DFT results

transition state of the gas-phase ligand exchange Ru(acac)2(CO)2 + Al(CH3)2Cl → Ru(acac)Cl(CO)2 + Al(acac)(CH3)2, singlet path, step 1 of 2; acac: acetylacetonate / ωB97X-V / Al-O distance (bond that the reaction forms) 1.86 Å / Al-O Mayer bond order (bond that the reaction forms) 0.62
the transition state of the gas-phase ligand exchange Ru(acac)2(CO)2 + Al(CH3)3 → Ru(acac)(CH3)(CO)2 + Al(acac)(CH3)2, singlet path; acac: acetylacetonate / ωB97X-V / Al-O distance (forming bond) 1.84 Å / Al-O Mayer bond order (forming bond) 0.59
the reactant complex of the gas-phase ligand exchange Rh(acac)(cod) + Al(CH3)2Cl → Rh(cod)Cl + Al(acac)(CH3)2, singlet; acac: acetylacetonate, cod: 1,5-cyclooctadiene / ωB97X-D3(BJ) / Al-O distance (bond that the reaction forms) 1.90 Å / Al-O Mayer bond order (bond that the reaction forms) 0.51
the product complex of the gas-phase ligand exchange Rh(acac)(cod) + AlCl3 → Rh(cod)Cl + Al(acac)Cl2, singlet; acac: acetylacetonate, cod: 1,5-cyclooctadiene / ωB97X-D3(BJ) / Al-O distance (bond that the reaction forms) 1.82 Å / Al-O Mayer bond order (bond that the reaction forms) 1.49
the transition state in the aqueous cleavage of the Al-O bond of AlCl2(H2O)-OAl(OH)2(H2O) (a cluster model of Al2O3) by acid hydrolysis with H3O⁺, 3 further explicit waters, etchant at 1 mol/L, hydrolysis; at this point: Al-O breaks / B3LYP-D4/C-PCM / Al-O distance (bond to the leaving group) 2.930 Å / magnitude of the imaginary frequency 56 cm-1